Within r²SCAN, an O atom (bonded to 4 In; 2.54 Å from the defect) at an O vacancy holding two H (charge +2; as one H on metal and a hydroxyl; the missing O was bonded to 3 In and 1 Zn; nearest metals Zn at 1.9 Å, In at 2.2 Å, In at 2.2 Å, In at 2.7 Å and Zn at 3.3 Å) in a-In-Zn-O (cation ratio In:Zn = 1:1) (remark: not checked against measurements; a learned potential made the glass; the structure isn't a minimum in HSE06; without the cell's charged background, about 0.2 eV higher per unit of positive charge; with the core hole its sign may differ) is found to have a ΔE$_B$(O 1s, initial state) with respect to the pristine-film O average of 0.62 eV and an O 1s BE shift (initial state only, same atom, defective minus pristine) of 0.28 eV.
An O atom (neighbours Ga at 1.85 Å (which has 4 O), Ga at 1.88 Å (5 O), Ga at 2.12 Å (6 O); 2.18 Å from the defect) at an O vacancy (charge +1; the missing O was bonded to 4 Ga; nearest metals Ga at 1.7 Å, Ga at 2.1 Å, Ga at 2.2 Å, Ga at 2.3 Å and Ga at 3.3 Å) in Ga$_2$O$_3$ (amorphous) was studied in HSE06 on r²SCAN geometries (remark: a learned potential made the glass; this form is never the stable one in HSE06), where its s-orbital spin population in the atom's PAW sphere equals 0.008 electrons and its p component of the local spin magnetization in the PAW sphere equals 0.055 electrons.
Within RPBE, a Ga DB (As_2O back-bonded) near Al$_2$O$_3$/In$_{0.5}$Ga$_{0.5}$As(001) with cation termination (0.5 Å into the In0.5Ga0.5As from interface 2, the lower cation-terminated (001) face of In0.5Ga0.5As against Al2O3, total charge 0, reaction: Ga-H + HF → Ga-F + H2) (remark: one path at one site in one model; not checked against measurements) is found to have a forward activation energy of 0.09 eV, an E$_{TS}$ − E$_{FS}$ of 0.71 eV and an E$_{FS}$ − E$_{IS}$ of -0.61 eV.
a free-standing (-101) film of 8 cation layers cut from monoclinic (P21/c) HfO2 (bare) was studied in HSE06 on r²SCAN+rVV10 geometries (remark: this method missed its lab check; the k-mesh can miss a band edge), where its E$_{vac}$ − E$_{VBM}$(bulk) averaged over both surfaces equals 7.74 eV.
an O vacancy near the interface of SiO$_2$ on the polar faces of GaN (2.5 Å into the amorphous SiO2 from interface 1, the Ga face, (0001), of GaN against SiO2, at a site bonded to 2 Si) was studied in HSE06 (remark: one site in one model; a lower state of another sort isn't counted; the defect moves or rebonds away from this site; a charge may be bound only by the small cell; this method missed its lab check; includes rebonding), where its configuration coordinate displacement ΔQ for the +2/0 transition equals 9.4 amu^½ Å.
Al substituting for one Ir atom in the outermost plane of stepped Ir(211) was studied in rev-vdW-DF2 (remark: this method missed its lab check on pure metals), where its substitution energy of Al for Ir relative to bulk Al and bulk Ir equals -2.27 eV and its segregation energy relative to the equivalent site 4.6 Å below the surface (negative if this site is favored) equals -1.00 eV.
Hydrogen at an interstitial site adjacent to carbon at an interstitial site in silicon (charge +1, Cs symmetry, local vibrational mode: the 2nd highest of 7, a bend or wag of H across its bond to C) was studied in RPBE at r²SCAN's lattice, where its ω$_{harm}$ (64-site cell, 1 k-point) equals 1040 cm-1.
Within r²SCAN+rVV10, a shorted FeCAP made of (001)-oriented Pca21 HfO$_2$ and Mo(110) electrodes (6 cation planes thick, bcc Mo strained to fit the film, abrupt single-domain model, polarization counted from cubic fluorite) (remark: not checked against measurements; the film is so thin that its interfaces distort its middle) is found to have an out-of-plane zero-field polarization of the structure at the film center, relative to cubic fluorite of 58.0 μC cm⁻², an electric displacement at the centre of the film of 58.7 μC cm⁻² and an out-of-plane strain at the film center relative to bulk with the same in-plane lattice parameters of -0.5 %.
Within r²SCAN, an In atom (bonded to 5 O; 3.88 Å from the defect) (the lower in shift of 2 such) at an O vacancy holding one H (charge +1; as H on metal; the missing O was bonded to 1 In, 1 Ga and 2 Zn; nearest metals In at 1.9 Å, Zn at 2.0 Å, Zn at 2.1 Å, Ga at 2.2 Å and Ga at 3.6 Å) in amorphous mixed oxide of indium, gallium and zinc in the atomic proportions 2:1:1 (remark: not checked against measurements; a learned potential made the glass; without the cell's charged background, about 0.2 eV higher per unit of positive charge; with the core hole its sign may differ) is found to have a ΔE$_B$(In 1s, initial state) with respect to the pristine-film In average of 0.07 eV and an In 1s BE shift (initial state only, same atom, defective minus pristine) of -0.03 eV.
the reactant complex of the gas-phase ligand exchange Cu(iPr-amd) + AlH(CH3)2 → CuH + Al(iPr-amd)(CH3)2 (singlet; iPr-amd: N,N'-diisopropylacetamidinate) was studied in ωB97M-V//ωB97X-D3(BJ) (remark: not checked against measurements), where its relative enthalpy ΔH at 298 K (isolated reactants taken as zero) equals -233.6 kJ mol⁻¹.
Pca2₁ ZrO$_2$ with 3.12% Ce on the cation sites (stress-free, one quasi-random Zr31CeO64 cell, single domain, axis 1 the long one and 3 along the polarization as counted from fluorite) was studied in r²SCAN+rVV10, where its clamped-ion piezoelectric constant e33 equals 0.66 C/m2, its internal-relaxation part of the piezoelectric stress coefficient e33 equals -2.40 C/m2 and its clamped-ion elastic modulus C33 equals 419 GPa.
Within ωB97M-V/C-PCM//B3LYP-D4, the aqueous cleavage of the Zn-O bond of Zn(OH)(H2O)2-OZn(OH)(H2O)2 (a cluster model of an oxide of In, Ga, Zn or Sn, such as IGZO or ITO) by H2O2 (keeping its O-O bond) (3 further explicit waters, etchant at 1 mol/L, a path on which the metal first binds the new group) (remark: this method missed its lab check; includes the metal's uptake of water; the metal may hold too few waters; forms with a further bridge, which can be much lower, were left out) is found to have a ΔG of the reactant complex vs. separated reactants (25 °C) of -16.8 kJ mol⁻¹, a G(TS1) − ΣG(isolated reactants) at 25 °C (Zn–O bond formation and 2 H transfers) of 2.0 kJ mol⁻¹, a Gibbs energy with respect to the infinitely separated reactants of the intermediate with the bond intact and a new group other than water coordinated to the metal at 25 °C of -9.1 kJ mol⁻¹, a relative free energy of TS2 at 25 °C (Zn-O cleavage, separated reactants taken as zero) of 11.1 kJ mol⁻¹ and a ΔG(separated reactants → product complex) at 25 °C of 6.8 kJ mol⁻¹.
Within r²SCAN on r²SCAN+rVV10 geometries, an I atom (bonded to H) of gaseous hydrogen iodide (HI) (isolated molecule) is found to have a Bader charge on I in the ground state of 0.04 e and a Bader charge on I in the core-hole state, including the charge of the hole of 0.66 e.
An O atom (bonded to 3 In and 1 Ga at 1.86 to 2.53 Å) in a-In-Ga-O (cation ratio In:Ga = 3:1) (defect-free, quenched sample 4) was studied in HSE06 on r²SCAN geometries (remark: such values missed their lab check; a learned potential made the glass), where its oxygen-17 quadrupolar coupling C_Q equals 2.00 MHz.
Within PBE0-D3(BJ), gaseous PMe2(CF3) is found to have a r$_{min}$(P–C), centre to ligand of 1.835 angstrom, a maximum centre–ligand P–C bond distance of 1.881 angstrom, a central P atomic charge from intrinsic atomic orbitals of 0.54 e and a net Bader charge on the P center of 1.56 e.
Within ωB97M-V/SMD//B3LYP-D4 with no outer waters, the aqueous equilibrium [Ce(H2O)9]⁴⁺ + Cl⁻ ⇌ [CeCl(H2O)7]³⁺ + 2 H2O (remark: this method missed its lab check; the method's mean absolute error on like measurements is 8.1 log units) is found to have a binding constant expressed as log10 K at 25 °C of 9.8 and a standard reaction free energy ΔG° at 25 °C of -55.7 kJ mol⁻¹.
Within r²SCAN+rVV10, a vacuum-separated ZrO$_2$ (010) slab containing 6 cation layers and constructed from the monoclinic structure (space group P21/c) (with 1 H2O taken up on each face per 27 Å² cell) (remark: not checked against measurements; sensitive to the arrangement of H) is found to have an average bond length of 2-fold coordinated O at the surface with the higher vacuum level of 2.01 angstrom, a Bader charge averaged over O atoms bound to 2 cations on the face of higher vacuum level of -1.25 e, an average bond length of 3-fold coordinated O at the surface with the higher vacuum level of 2.16 angstrom, a Bader charge averaged over O atoms bound to 3 cations on the face of higher vacuum level of -1.33 e, an average bond length of OH bonded to 2 cations on the surface with the higher vacuum level of 2.16 angstrom and an average Bader charge q(OH) at sites with 2 nearest-neighbour cations on the face of higher vacuum level of -0.68 e.
Within rev-vdW-DF2 with spin-orbit coupling, the 2D heterojunction of monolayer MoS$_2$ and polar α-In$_2$Se$_3$-structured monolayer Al$_2$Se$_3$ (2×2 on √3×√3 cells, rotated by 30°, the polar layer strained to fit, the polar layer's dipole away from MoS2, which lies on its sixfold side) (remark: not checked against measurements) is found to have a valence band maximum relative to the vacuum above (at K in the supercell's folded zone) of -6.094 eV, a projected weight of the highest-energy valence band state on layer 1 from the bottom of 0.00 %, a projected weight of the highest-energy valence band state on layer 2 from the bottom of 100 %, a conduction band minimum relative to the vacuum above (at M in the supercell's folded zone) of -5.014 eV, a layer 1 character of the conduction-band minimum (bottom layer = 1) of 97 % and a layer 2 character of the conduction-band minimum (bottom layer = 1) of 3 %.
Within LDA, wurtzite AlN alloyed with Cr at 16.7% of the cation sites (stress-free, one quasi-random Al40Cr8N48 cell) (remark: the same calculation in HSE06 missed its lab check) is found to have a computed E$_{gap}$ (counting any defect levels) of 0.0 eV.
The reaction C2H5S* + H2 → EtSH + H* at a full inhibitor layer of ethanethiol (bound by EtSH → C2H5S* + ½ H2; 5.9 per nm²) on clean (110) surface of molybdenum (1.54 nm² cell, gas at 10 Pa) was studied in transition-state theory on r²SCAN+rVV10 (remark: this method missed its lab check on layers' densities and losses; a higher saddle may lie on the way; an unconfirmed saddle; with estimated vibrations), where its log10 γ (γ = reaction probability per collision) at 250 °C equals -12.8.
Within r²SCAN, an O atom (bonded to 1 In, 1 Ga and 1 Zn at 1.86 to 2.05 Å) in InGaZnO$_4$ (amorphous, low density, 4.75 g/cm³) (defect-free, quenched sample 2) (remark: such values missed their lab check; a learned potential made the glass) is found to have an oxygen-17 quadrupolar coupling C_Q of 4.64 MHz and a η (EFG) of 0.66.
An In atom (neighbours O at 2.02, 2.05, 2.10, 2.13 and 2.33 Å; nearest metal Ga at 3.04 Å; 5.16 Å from the defect) at an O vacancy (charge +1; the missing O was bonded to 1 In, 1 Ga and 2 Zn; nearest metals Zn at 1.8 Å, In at 2.0 Å, Zn at 2.3 Å, Ga at 2.5 Å and Zn at 3.2 Å) in amorphous In-Ga-Zn oxide (In:Ga:Zn = 1:1:2) was studied in r²SCAN (remark: a learned potential made the glass; it may ionize in a larger cell; this form is never the stable one in HSE06), where its s-orbital spin population in the atom's PAW sphere equals 0.003 electrons, its p component of the local spin magnetization in the PAW sphere equals 0.001 electrons and its d spin density integrated over the atom's PAW sphere equals 0.001 electrons.
An O atom (bonded to 2 In and 2 Ga at 1.84 to 2.43 Å) in amorphous mixed oxide of indium, gallium and zinc in the atomic proportions 4:2:3 (defect-free, quenched sample 5) was studied in HSE06 on r²SCAN geometries (remark: such values missed their lab check; a learned potential made the glass), where its oxygen-17 quadrupolar coupling C_Q equals -2.70 MHz.
the gas-phase reaction Al(acac)Cl2 → Al(CH3C(O)CHC(CH2)O)Cl + HCl (acac: acetylacetonate) was studied in PBE0-D3(BJ) (remark: not checked against measurements), where its reaction enthalpy at 298 K equals 302.5 kJ mol⁻¹ and its ΔS at 298 K and 1 bar equals 140 J/(mol K).